compound  symmetry  system  theory  remark  defect formation energy [eV]
TiNbC2  R-3m  neutral Ti antisite on the Nb site, 28-atom cell, from the pure elements  GGA-PBEsol  -  -0.57
magnesium germanium nitride  R-3m  neutral H interstitial defect, 28-atom cell, from the pure elements  GGA-PBEsol  -  2.63
PdTa2S3Se3  Cm  neutral vacancy on the S sublattice (site 3 of 3), 27-atom cell, from the pure elements  PET-OMat-S (machine-learned potential)  doubtful: it includes the strain energy of another functional's geometry  2.16
ordered Si0.5Ge0.25Sn0.25  P-4m2  neutral Si antisite on the Sn site, 32-atom cell, from the pure elements  BLYP  doubtful: it includes the strain energy of another functional's geometry  -0.91